Calculated properties

According to harmonic transition-state theory on r2SCAN+rVV10//rev-vdW-DF2, the reaction Ni(Me-amd)2* + H* → Ni(Me-amd)* + HMe-amd* on Al/Ni-terminated NiAl(110) precovered with 11.0 H per nm² (1.64 nm² cell, HMe-amd: N,N'-dimethylacetamidine, Me-amd: N,N'-dimethylacetamidinate) (remark: the same calculation in rev-vdW-DF2 missed its lab check on clean surfaces' barriers; the barrier may be far too high, as the path may not begin at the reactant's lowest pose; the surface itself rearranges; the layer rearranges into a higher form than its reference, and a lower one may exist; the path's real top is probably higher; the barrier may be too low, as DFT didn't follow the whole path; a lower path may have been missed; only an estimate, as no saddle converged; may be too fast, as any rise to the separated fragments isn't counted) has a 200 °C forward rate constant per site at unit coverages, log10(k/s⁻¹) of -17.6, a 300 °C forward rate constant per site at unit coverages, log10(k/s⁻¹) of -12.1 and a 400 °C forward rate constant per site at unit coverages, log10(k/s⁻¹) of -8.3.